First-principles data

We ran rev-vdW-DF2 on adsorbed RuO on Ru(0001) with preadsorbed I at 5.9 atoms/nm² (lateral cell area: 1.02 nm²) and found that its shortest Ru_ads–Ru_surf distance is 2.29 Å, its shortest O–Ru bond length between adsorbate and surface is 1.95 Å and its internal Ru-O bond length of the adsorbate is 1.86 Å.